{"formula": "Ti4AlCO2", "sg": "P63/mmc", "xc": "r2SCAN", "V/N [A^3/atom]": 11.5}